1. CH3C(CH3)NC(CH3)N on Cu(111): optB88-vdW//rev-vdW-DF2 (remark: the same calculation in rev-vdW-DF2 missed its lab check) formation energy (against CH4(g), NH3(g) and H2(g)) 4.98 eV